First-principles data

Q: What does GGA-PBEsol give for Zr2Bi4Ag3LiO8Se4 (space group C222) (remark: doubtful: the cell and its end members may not have kept one structure)?
A: The excess enthalpy over a mechanical mixture of I4/mmm Li2Bi2ZrO4Se2 and I4/mmm Ag2Bi2ZrO4Se2 is -0.239 meV/atom.